Calculated properties

Crystal  Symmetry  System  Functional  Remark  Result  observed
hexagonal nickel monosulfide  -  (101̄0) surface, 12.0 Å film  DFT (PBE)  -  surface energy γ 0.45 J/m^2  -
Mo₃Ag₂  C2/m  (100) surface, 20.4 Å film  DFT (PBEsol)  -  vacuum work function 4.13 eV  -
BiSbSeTe2  C2/m  sheet, 1 layer  r2SCAN+rVV10  -  calculated band gap 0.98 eV  -
fluorite-type cobalt disilicide  -  (111) surface, 18.6 Å film  vdW-DF  -  vacuum work function 5.07 eV  CoSi2 (Fm-3m): work function 4.4 eV (approximate mid-value of reported values)
CuInO2  R3m  (11-20) surface, 7.0 Å film  DFT (PBE)  -  electron affinity χ 4.56 eV  -
diamond cubic silicon  Fd3̄m  (111) surface, 12.5 Å film, hydrogen-capped  DFT (PBE)  -  ionization energy 4.78 eV  -
alpha-cristobalite silicon dioxide  P4₁2₁2  (001) surface, 8.8 Å film  MS2  doubtful: it includes the strain energy of another functional's geometry  surface energy γ 2.16 J/m^2  SiO2 (amorphous, fused silica): mean surface energy 0.3 J/m² (approximate, solid-vapour)
CdIn  P4/nmm  (110) surface, 4.5 Å film  PET-OMAD-S (machine-learned potential)  -  surface energy γ 0.52 J/m^2  -